DFT results

Within r2SCAN+rVV10, Ca-doped polar orthorhombic ZrO$_{2}$ (Pca2₁) with Ca on 3.12% of cation sites and charge-compensating vacancies on 1.56% of O sites ((001)-oriented film at +3% epitaxial strain, biaxial, one Zr$_{31}$CaO$_{63}$ special quasirandom structure, uniform switching through the Pbcm phase, oxygen ions passing through the cation planes) is found to have a mean travel of the anions relative to the cations of 0.774 Å and an effective charge of an anion over its travel of -2.08 e. Within ωB97M-V/C-PCM//B3LYP-D4 with no outer waters, the ligand substitution reaction [Cr(NH$_{3}$)$_{5}$(H$_{2}$O)]³⁺ + NH$_{3}$ → [Cr(NH$_{3}$)$_{6}$]³⁺ + H$_{2}$O in water (remark: the same calculation in ωB97M-V/SMD missed its lab check) is found to have a log10 of the binding constant at 25 °C of 5.2. Within PBEsol, diffusion of the Si vacancy along the coincidence interface of tetragonal MoSi2(110) with Si-terminated 3C-SiC(111) (matched at 4:9 surface cells, rotated by 0.1°, SiC strained by -2% and -2.3%) (remark: the same calculation in r2SCAN missed its lab check; an idealized interface) is found to have a migration barrier (along [-111]) of 0.94 eV, a migration barrier (in the plane, perpendicular to [-111]) of 0.94 eV, a migration barrier in the easiest direction minus the bulk's of 0.35 eV and a migration barrier in the easiest direction minus the bulk's, plus the segregation energy of -0.56 eV. Within PBE0-D3(BJ), the gas-phase reaction Al(GeH3)Cl2 → AlCl2 + GeH3 (remark: not checked against measurements) is found to have a bond dissociation enthalpy at 298 K of 279.1 kJ/mol and a reaction entropy at 298 K and 1 bar of 138 J/(mol K). A Ga atom (neighbours O at 1.88, 1.91, 1.95, 1.95 and 2.06 Å; nearest metal Ga at 2.87 Å; 3.17 Å from the defect) at interstitial H (charge 0; as unbonded H; nearest metals Ga at 2.6 Å, Ga at 2.9 Å, Ga at 2.9 Å, Ga at 2.9 Å and Ga at 3.0 Å) in amorphous Ga2O3 was studied in HSE06 on r2SCAN geometries (remark: a learned potential made the glass; the structure isn't a minimum in HSE06; this method's Ga and In couplings were 30 to 70% too small in two measured radicals; the isotropic part lacks core polarization; this form is never the stable one in HSE06), where its isotropic ⁶⁹Ga hyperfine coupling equals -8.6 MHz, its principal ⁶⁹Ga hyperfine value (smallest in size) equals -8.1 MHz, its principal ⁶⁹Ga hyperfine value (middle in size) equals -8.8 MHz and its principal ⁶⁹Ga hyperfine value (largest in size) equals -8.9 MHz. Within rev-vdW-DF2 on r2SCAN+rVV10 geometries, the reaction Si-N + HCl → Si-Cl + H-N of one molecule with one Si-N bond in amorphous SiOCN with 11% H (modelled as Si40O40N18C10H14) (at one 1.81 Å bond picked as typical, with the attacked Si bonded to 2 O and 2 N, and the leaving N to 3 Si at angles of 106° and 127° to the bond) (remark: barely checked against measurements; the glass is a bond-switching model; probably about 0.2 eV too low, to judge by coupled cluster on molecules) is found to have a transition-state energy (relative to the free gas and the empty glass) of 1.42 eV and an activation barrier (from the molecule's lowest state beside the bond) of 1.42 eV. chd adsorbed on Mo/N-terminated β-Mo2N(001) (chd: 1,3-cyclohexadiene) was studied in RPBE//rev-vdW-DF2 (remark: the same calculation in rev-vdW-DF2 missed its lab check), where its adsorption energy (negative if bound) equals -1.05 eV and its formation energy (against CH4(g) and H2(g)) equals 6.21 eV. Within scalar-relativistic r2SCAN, an isolated Si⁰–Bi⁰ atom pair (Φ = V/V$_{C}$, with V$_{C}$ the bare-nucleus Coulomb repulsion, lowest electronic state found) (remark: not checked against measurements) is found to have a screening function (0.6 Å apart) of 0.0352, a screening function (0.7 Å apart) of 0.0249, a screening function (0.8 Å apart) of 0.0175 and a screening function (0.9 Å apart) of 0.0122. Within r2SCAN+rVV10 with HSE06 band edges + a hydrogenic model with r2SCAN's band mass, Si on Te's site in rhombohedral Sb2Te3 (space group R-3m) (on the 3a site with 6 Sb neighbours at a mean 3.17 Å, in the growth that favours it most, with chemical potentials relative to the elements of -0.02 eV for Si and -0.22 eV for Te) (remark: an unsure finite-size correction; not checked against measurements) is found to have a formation energy with Fermi level at valence band top (charge 0) of 1.55 eV and a formation energy with Fermi level at valence band top (charge -1) of 1.55 eV. Within ωB97M-V//ωB97X-D3(BJ), gaseous BHBr2 (name: dibromoborane) is found to have a Br 4p share of the orbital emptied by vertical ionization of 97 % and a root-mean-square radius of the orbital emptied by vertical ionization of 1.9 Å. A silicon substitutional on nitrogen (Si$_{\mathrm{N}}$) in wurtzite aluminum nitride (spin magnetic moments of 2 and 3 μB in charge states +3 and +2, respectively) was studied in HSE06 (remark: one charge is never the lowest (negative U); the spin is unsure; a lower electronic state was found; one vibration describes it poorly; such barriers missed their lab check, and real ones can be far lower), where its Marcus capture barrier (electron capture at charge +3) equals 0.67 eV, its classical capture barrier from the configuration-coordinate curves (hole capture at charge +2) equals 0.01 eV and its Marcus capture barrier (hole capture at charge +2) equals 0.03 eV. SiCl3N(C(CH3)(NCH3))(CH3) adsorbed on Si-terminated MnP-type RhSi(011) (axes b < a < c) was studied in detailed balance with unit sticking on optB88-vdW//rev-vdW-DF2 (remark: the same calculation in rev-vdW-DF2 missed its lab check on binding energies; a lower, chelated state may have been missed), where its log10 of the desorption rate constant in s⁻¹ (200 °C) equals 4.9, its log10 of the desorption rate constant in s⁻¹ (300 °C) equals 7.4 and its log10 of the desorption rate constant in s⁻¹ (400 °C) equals 9.1. Within HSE06, a Ga atom (bonded to 2 O at 1.90 to 1.93 Å and 2 As at 2.42 to 2.47 Å; 1.0 Å into the In0.5Ga0.5As from the interface) in a stack of cation-terminated In$_{0.5}$Ga$_{0.5}$As(001) capped with Al$_{2}$O$_{3}$ (remark: one small model of the interface; the alloy is an ordered stand-in) is found to have an intrinsic-atomic-orbital (IAO) charge of Ga (ground state) of 0.61 e. Within r2SCAN+rVV10, the reaction O-H* + HfCl4 → O-HfCl3* + HCl at a full inhibitor layer of 2,2,6,6-tetramethyl-3,5-heptanedione (enol) (bound by Hthd + OH* → C11H19O2* + H2O; 1.7 per nm²) on OH-terminated amorphous HfO$_{2}$ (6.7 OH nm⁻²) (supercell area of 1.19 nm²) (remark: not checked against measurements; a surface atom is drawn up, over an unknown barrier; one patch of a glass that a learned potential made) is found to have a reaction energy (from the separated reactants to the separated products) of 0.84 eV. A zinc substitutional on tellurium (Zn$_{\mathrm{Te}}$) in α-tellurium dioxide (space group #92) (Δμ$_{i}$ = 0 for all elements, relative to the elemental phases) was studied in r2SCAN with HSE06 band edges (remark: not checked against measurements), where its formation energy with Fermi level in mid gap equals -0.27 eV and its most stable charge with Fermi level in mid gap equals -2 e. Within ωB97M-V//r2SCAN+rVV10 with a CCSD(T) cluster correction, the etch step (*Si)SiF3 + H2O(g) → *SiH + SiF3(OH)(g) (H2O breaking the last Si-Si back bond; once the site has reacted with 2 HF) on mono-H-terminated Si(111), one H per top-layer Si (cell area 1.15 nm²) (remark: not checked against measurements) is found to have an adsorption energy before reaction (negative if bound) of -0.21 eV, a reaction energy (from the separated reactants to the separated products) of -1.41 eV, a reaction energy (from the separated reactants to the adsorbed products, before desorption) of -1.79 eV and a desorption energy of the gaseous product of 0.37 eV.